First-principles data

With r2SCAN, we obtain for V substituting for Nb (site 1 of 2) in Nb5MoSn2 (space group P-4m2) (10% V) an average DOS within approximately ±0.4 eV of the Fermi level of 0.964 states/eV per atom.

With PBEsol, we obtain for a substitutional Gd impurity at the Cd site in CdSe (space group Fm-3m, no. 225) (1/16 substitution) (remark: doubtful) a ΔE_sub of -3.81 eV.